Calculated properties

Q: What does LDA + Landauer transport give for the CsCl-type NiAl(110)/27.6 O atoms per nm²/CsCl-type NiAl(110) junction (stack order bottom → top, close-packed rows ∥) (remark: the same calculation in r2SCAN missed its lab check on sharp joins of pure metals; an idealized interface; tunneling, so only an order of magnitude; its magnetic state is unsure; a lower structure may exist)?
A: The Sharvin-corrected specific resistance is 121 fΩ m², the 1 − T̄ (T̄ = mean electron transmission probability) is 99.2 % and the Landauer conductance per unit cross-sectional area is 0.008216 ×10¹⁵ S/m².